Calculated properties

compound  symmetry  case  functional  remark  result
O-site vacancy in amorphous quaternary In–Ga–Zn–O, In:Ga:Zn = 3:1:1  -  average over samples  HSE06 (relaxed in HSE06)  a learned potential made the glass; not checked against measurements  Em (long-range, from the deepest site), q = +2 1.37 eV
ZrO₂:La (6.25 cat%) in the monoclinic P21/c phase with compensating V_O on 1.56% of sites  -  -1% biaxial strain relative to the polar phase's (001) plane, lowest-energy orientation for this phase, one Zr₃₀La₂O₆₃ SQS cell  r2SCAN+rVV10  -  effective coordination number of La 6.1; d_mean(La), bond length 2.357 Å; effective coordination number of Zr 6.6; d_mean(Zr), bond length 2.133 Å; effective coordination number of O 3.3; d_mean(O), bond length 2.138 Å
a shorted capacitor of wurtzite Al0.67Sc0.33N (0001) between Pt(111) electrodes  -  8 cation planes thick, ordered alloy with zigzag chains of the rarer cation, at +1% biaxial strain, fcc Pt strained to fit the film, abrupt single-domain model  TASK on r2SCAN+rVV10 geometries  the same calculation in HSE06 missed its lab check  electron barrier height for polarization directed away from the interface 2.21 eV; EC − EF at the interface that the polarisation points towards 2.43 eV; Schottky barrier for holes ΦBp (P away from the contact) 1.50 eV; hole SBH at the interface on the head side of the polarization vector 1.28 eV
β-Si₃N₄(0001) surface terminated with 6.0 NH₂ and 6.0 NH per nm²  -  band of the rock of NH2 bonded to Si (the 3rd highest in wavenumber of 3 such; one mode per cell) at the reacting site after the step N-H* + Hf(NMe2)4 → N-Hf(NMe2)3* + HNMe2, 1.5 nm² surface cell  GGA-PBEsol  such values missed their lab check in r2SCAN+rVV10; the product may have lower forms; less sure, as it couples to atoms that were held  harmonic vibrational frequency 788 cm⁻¹
a-SiO₂ slab with 4.1 surface OH per nm²  -  reaction O-[C5H13O2Si]* + MoOCl4 → O-MoOCl3* + [C5H13O2Si]Cl at a full inhibitor layer of trimethoxy(propyl)silane (bound by Si(nPr)(OMe)3 + H* → SiC5H13O2* + CH4O; 2.8 per nm²), 1.45 nm² surface unit cell, gas-phase pressure of 10 Pa  transition-state theory on rev-vdW-DF2//r2SCAN+rVV10  not checked against measurements; one patch of a glass that a learned potential made; the slab has a lower form; with estimated vibrations  log₁₀ of the net reaction rate per surface site (s⁻¹) at 250 °C, side reactions ignored -16.0; log₁₀ of the net reaction rate per surface site (s⁻¹) at 400 °C, side reactions ignored -12.6; log₁₀ of the net reaction rate per surface site (s⁻¹) at 550 °C, side reactions ignored -10.5
hydroxylated (0001) surface of wurtzite ZnO with 5.6 bridging OH groups per nm²  -  surface Zn atom (bonded to 4 O; 1.3 Å below the adsorbate-free surface's top heavy atom; one of 3 alike) beside the adsorbed product of the step OH* + EtSH → SEt* + H2O, areal coverage of 0.92 per square nanometer  r2SCAN on r2SCAN+rVV10 geometries  the slab has an unscreened polarization field; the product may have lower forms  net Bader charge of the zinc atom in the ground state 1.28 e; Bader charge on core-ionised Zn, counting the hole's positive charge 1.84 e
AlN(10-10), with one NH2 on each top Al and one H on each top N  -  reaction N-H* + MgCp2 → N-Mg(C5H5)* + CpH (first ligand exchange), 0.93 nm² cell  transition-state theory on r2SCAN+rVV10  this method missed its lab check on barriers; a higher saddle may lie on the way; the products lie above the transition state  common logarithm of the rate constant in s⁻¹ for the adsorbed reactant to cross the barrier at 100 °C 0.7; common logarithm of the rate constant in s⁻¹ for the adsorbed reactant to cross the barrier at 200 °C 3.3; common logarithm of the rate constant in s⁻¹ for the adsorbed reactant to cross the barrier at 300 °C 5.0; common logarithm of the rate constant in s⁻¹ for the adsorbed reactant to cross the barrier at 400 °C 6.2
YAl₂  Fd3̄m  random distribution of aluminum vacancies, 5.9 defects per 100 lattice sites, i.e. 9% of the Al sublattice  GGA-PBEsol  -  crystallographic density Dx 3.89 g cm⁻³; relative volume difference from the pristine crystal with the same number of sites (uncertain by 0.5 percentage points or more) -1.1 %
reaction Ru(acac)2(CO)2* → Ru(acac)2(CO)* + CO* on Ru(0001) precovered with 5.7 NH per nm²  -  1.59 nm² cell, acac: acetylacetonate  r2SCAN+rVV10//rev-vdW-DF2  the same calculation in rev-vdW-DF2 missed its lab check on clean surfaces' barriers  forward activation barrier from the adsorbed reactant 0.14 eV; TS energy shift, covered minus clean surface, gas-referenced 0.77 eV
HCl adsorbed on Ge(100)-(2×1), with one OH and one H on each dimer, and every OH on the same side of the row  -  coverage 0.78 per nm², intact  ωB97M-V//r2SCAN+rVV10  not checked against measurements; at best metastable, as a reacted form is lower in r2SCAN+rVV10  energy of adsorption, negative when adsorption is favorable -0.35 eV
a free-standing (-111) film of 5 cation layers cut from monoclinic (P21/c) ZrO2  -  with 4 × (O replaced by 2 F) on each face per 44 Å² cell  r2SCAN+rVV10  not checked against measurements  ⟨dM–O⟩ for surface μ_3-O 2.07 Å; Bader partial charge averaged over surface oxygen atoms bridging 3 cations -1.26 e; ⟨dM–O⟩ for surface μ_4-O 2.21 Å; Bader partial charge averaged over surface oxygen atoms bridging 4 cations -1.33 e
V_O + N near the interface of a-SiO₂ on a-InGaZnO₄  -  0.7 Å into the a-InGaZnO₄ from interface 2  HISS  one site in one model; the same calculation in HSE06 missed its lab check  thermodynamic transition level ε(+2/+1) relative to the valence band maximum of amorphous InGaZnO₄ 2.16 eV; thermodynamic transition level ε(+1/-1) relative to the valence band maximum of amorphous InGaZnO₄ 2.46 eV
the gas-phase ion-pair formation e⁻ + GeMe3(OtBu) → GeMe3⁺ + OtBu⁻ + e⁻  -  -  B2GP-PLYP-D3(BJ)//ωB97X-D3(BJ)  not checked against measurements  0 K thermochemical limit for the reaction 8.54 eV
O-site vacancy in amorphous quaternary In–Ga–Zn–O, In:Ga:Zn = 2:1:2  -  average over samples  HSE06 (relaxed in HSE06)  a learned potential made the glass; not checked against measurements; the RPA puts such levels lower in energy  trap depth below EC of the (+2/0) level, with the energetically preferred site taken for each charge -0.25 eV
gaseous SnHCl2⁺  -  singlet, cation of: dichlorohydridotin  ωB97X-D3(BJ)  -  zero-point energy 0.251 eV
transition state of the gas-phase ligand exchange NiCp2 + Al(CH3)3 → Ni(CH3)Cp + Al(CH3)2Cp  -  step 1 of 2 on the triplet surface  ωB97X-D3(BJ)  -  imag. freq. (abs. value) 108 cm⁻¹; Hirshfeld partial charge summed over the first reactant's atoms 0.23 e; sum of atomic spin populations over the first reactant 1.97